First-principles data

When tetragonal Re2Al (space group I4/mmm, tetragonal) (Al excess of 0.2 at.%) is calculated with PBEsol + transition-state theory with r²SCAN vibrations (remark: the same calculation in r2SCAN missed its lab check on diffusion in compounds; a lower path may exist), the in-plane (basal) diffusion activation energy Q of Re at 300 °C (net atomic transport, not tracer) is 3.66 eV, the lg(D_⊥c/(cm²/s)) of Re, net-transport non-tracer diffusivity, T = 100 °C is -52.7, the lg(D_⊥c/(cm²/s)) of Re, net-transport non-tracer diffusivity, T = 300 °C is -35.5 and the lg(D_⊥c/(cm²/s)) of Re, net-transport non-tracer diffusivity, T = 400 °C is -30.7.